Computed values

hexagonal Y2O3 [P-3m1], neutral missing Y atom, under +1% of biaxial strain in the (0001) plane, 30-atom cell, O-rich / DFT-PBE / defect formation energy: 4.00 eV
ordered Ge0.5Si0.5O2 [C222_1], neutral Si on the Ge site, 24-atom cell, from the pure elements / AM05 (remark: doubtful: it includes the strain energy of another functional's geometry) / defect formation energy: -3.58 eV
InGa2AlO6 [R3], neutral Ga vacancy (site 2 of 2), 40-atom cell, from the pure elements / DFT-PBE (remark: doubtful: it includes the strain energy of another functional's geometry) / defect formation energy: 8.94 eV
cuprite (Cu2O), neutral interstitial O, 24-atom cell, O-rich / DFT-PBEsol (remark: doubtful: it includes the strain energy of another functional's geometry) / defect formation energy: -0.08 eV